DFT results

According to vdW-DF-cx, moissanite-6H (silicon carbide) (starting from P63mc structure 2) has a Voigt–Reuss–Hill shear modulus of 188.1 GPa, an aggregate Young's modulus Y (VRH) of 438.2 GPa, a total energy with respect to the P-6m2 structure of -603.0 meV per atom, a Poisson's ratio (Hill) of 0.165 and a Vickers hardness (empirical model) of 28.40 GPa. In experiments on it, the shear modulus is 195 GPa (α (mainly 6H), ceramic, hot-pressed, Al-based sintering aid, ultrasonic wave speeds), the Young's modulus is 410 GPa (α (mainly 6H), ceramic, 99.3% dense, sintered with 3700 ppm B, minor graphite), the Poisson's ratio is 0.17 (6H) and the Knoop hardness is 2480 kgf/mm², or 24.32 GPa (6H).

According to MACE-MPA-0 (machine-learned potential), intermetallic MoFeCu2 in Pmmm has a Voigt–Reuss–Hill shear modulus of 40.24 GPa, an aggregate Young's modulus Y (VRH) of 112.6 GPa, a maximum phonon frequency at Γ (simulation cell) of 244.7 cm⁻¹, a Poisson's ratio (Hill) of 0.399, a polycrystalline longitudinal sound velocity of 5.163 km s⁻¹ and a polycrystalline transverse sound velocity of 2.120 km s⁻¹.

At the LDA level, CuAu-I ordered InGaAs2 (remark: doubtful: the run may have ended in a false, metastable or unconverged electronic or spin state) shows a Voigt–Reuss–Hill shear modulus of 31.85 GPa, an aggregate Young's modulus Y (VRH) of 82.60 GPa, a single-crystal elastic constant C11 of 110.8 GPa, a single-crystal elastic constant C12 of 39.29 GPa, a Poisson's ratio (Hill) of 0.296 and a Vickers hardness (empirical model) of 4.810 GPa.

According to EAM (force field), intermetallic Fe5Co2Pd2Ni in Amm2 (remark: doubtful: it relaxed to a cell whose proportions differ from the given one's by over 8%) has a Voigt–Reuss–Hill shear modulus of 55.13 GPa, an aggregate Young's modulus Y (VRH) of 149.3 GPa, a Poisson's ratio (Hill) of 0.354, a polycrystalline longitudinal sound velocity of 5.163 km s⁻¹, a polycrystalline transverse sound velocity of 2.454 km s⁻¹ and a Debye temperature derived from elastic moduli of 357.7 K.

At the PET-OMat-S (machine-learned potential) level, V2Nb4C3 in P-3m1 shows a Voigt–Reuss–Hill shear modulus of 64.26 GPa, an aggregate Young's modulus Y (VRH) of 174.8 GPa, a single-crystal elastic constant C11 of 381.8 GPa, a single-crystal elastic constant C12 of 126.5 GPa, a single-crystal elastic constant C13 of 122.3 GPa and a single-crystal elastic constant C33 of 368.7 GPa.

According to PBEsol, beta-SrBr2 in Fm-3m has a Voigt–Reuss–Hill shear modulus of 11.35 GPa, an aggregate Young's modulus Y (VRH) of 30.42 GPa, a single-crystal elastic constant C11 of 63.07 GPa, a single-crystal elastic constant C12 of 16.04 GPa and a single-crystal elastic constant C44 of 6.64 GPa.

At the PBE level, CuAu-ordered Ga2AsSb in P-4m2 shows a Voigt–Reuss–Hill shear modulus of 32.95 GPa, an aggregate Young's modulus Y (VRH) of 81.38 GPa, a single-crystal elastic constant C11 of 99.43 GPa, a single-crystal elastic constant C12 of 18.60 GPa, a single-crystal elastic constant C13 of 35.27 GPa and a single-crystal elastic constant C33 of 83.57 GPa.

At the MACE-MPA-0+D3(BJ) (machine-learned potential) level, Sn2TiS3Se3 in P3m1 shows a Voigt–Reuss–Hill shear modulus of 21.10 GPa, an aggregate Young's modulus Y (VRH) of 52.18 GPa, a single-crystal elastic constant C11 of 121.2 GPa, a single-crystal elastic constant C12 of 39.83 GPa, a single-crystal elastic constant C13 of 7.30 GPa and a single-crystal elastic constant C33 of 28.73 GPa.